Calculations on the reaction Me-amd* → CH3NC(CH3)NCH2* + H* on Ru(10-15) precovered with 23.6 B per nm² (1.35 nm² cell, Me-amd: N,N'-dimethylacetamidinate) with r2SCAN+rVV10//rev-vdW-DF2 (remark: the same calculation in rev-vdW-DF2 missed its lab check on clean surfaces' barriers; the barrier may be far too high, as the path may not begin at the reactant's lowest pose; the surface itself rearranges; the search may have missed a lower arrangement of the layer; the barrier may be too low, as DFT didn't follow the whole path) yield an E_TS(covered) − E_TS(clean), both relative to the gas phase of 0.01 eV.